Computed values

| Formula | Space group | Method | Remark | Result |
|---|---|---|---|---|
| wadeite-type Rb2TiSi3O9 | - | r²SCAN | - | hole self-trapping energy 0.82 eV; separation between the STH level and the top of the valence band 2.19 eV |
| ordered Ga0.125Al0.875N | Cm, No. 8 | r²SCAN | no self-trapped carrier was found | hole self-trapping energy 0.00 eV |
| SiO2 | C2/m, No. 12 | r2SCAN+rVV10 | - | hole self-trapping energy 0.44 eV; separation between the STH level and the top of the valence band 1.79 eV |
| ErBO3 | C2/c | r²SCAN | - | hole self-trapping energy 0.72 eV; separation between the STH level and the top of the valence band 2.23 eV |
| SrLa2O3S | R3m, No. 160 | r²SCAN | - | hole self-trapping energy 0.16 eV; separation between the STH level and the top of the valence band 1.17 eV |
| Ca2Ta2O7 | P21 | r²SCAN | - | hole self-trapping energy 1.02 eV; separation between the STH level and the top of the valence band 2.55 eV |
| Bi2Mg6O9 | P-3, No. 147 | r2SCAN+rVV10 | - | hole self-trapping energy 0.58 eV; separation between the STH level and the top of the valence band 1.48 eV |
| Sr3Ga3Ge2SbO14 | P321 | r²SCAN | - | hole self-trapping energy 0.86 eV; separation between the STH level and the top of the valence band 2.23 eV |
| Rb3TaO4 | Pnma, No. 62 | r²SCAN | - | hole self-trapping energy 0.62 eV; separation between the STH level and the top of the valence band 1.47 eV |
| Zn3B4O9 | Cmm2 | r²SCAN | - | hole self-trapping energy 0.57 eV; separation between the STH level and the top of the valence band 1.81 eV |
| Li2GaAlO4 | R-3m, No. 166 | r²SCAN | - | hole self-trapping energy 0.86 eV; separation between the STH level and the top of the valence band 2.41 eV |
| Na3Mg4CdOF11 | Pm, No. 6 | r2SCAN+rVV10 | - | hole self-trapping energy 1.61 eV; separation between the STH level and the top of the valence band 3.24 eV |
| BeGaB3O7 | P2_1/m, No. 11 | r²SCAN | - | hole self-trapping energy 0.55 eV; separation between the STH level and the top of the valence band 1.85 eV |
| Al3F11 | P2_1/c, No. 14 | r²SCAN | - | hole self-trapping energy 0.92 eV; separation between the STH level and the top of the valence band 1.98 eV |
| pyrochlore La2Hf2O7 | Fd-3m | r²SCAN | - | hole self-trapping energy 0.59 eV; separation between the STH level and the top of the valence band 1.76 eV |
| Cs(H2S)(SeH) | Cm | r²SCAN | - | hole self-trapping energy 0.83 eV; separation between the STH level and the top of the valence band 2.49 eV |